Computed values

dipolar dissociation (DD) channel e⁻ + CClI2 → I⁻ + [CClI]⁺ + e⁻ (gas phase); B2GP-PLYP-D3(BJ)//ωB97X-D3(BJ) (remark: not checked against measurements); thermochemical threshold energy at 0 K: 7.39 eV